First-principles data

Crystal  Symmetry  Case  Method  Nearest-neighbor Pd–O distance (6 O atoms) [Å]  k$_{stretch}$(Pd–O) for the 6 nearest O atoms [eV/Å²]
MgO  Fm-3m  Pd on Mg's site, charge +2  PBEsol  2.02  9.9